DFT results

Calculations on a v_Pt^{×} center (next to 12 Pt) in Pt4Ag (R-3m) (35-atom cell) with r2SCAN yield a density of states within about 0.4 eV of the Fermi level of 1.066 states/eV per atom.